DFT (PBE) predicts that Hf2Ba2O5S [I4/mmm, No. 139] (uniaxial [110] strain of -0.75%) has an a-axis length of 5.939 angstrom, a unit-cell parameter c of 9.278 angstrom, a D_calc of 7.547 g cm⁻³, a mean nearest-neighbour distance of 2.321 angstrom, a shortest O–neighbor distance in the first coordination shell of 2.098 angstrom and a d_max from O to its first coordination shell of 2.133 angstrom.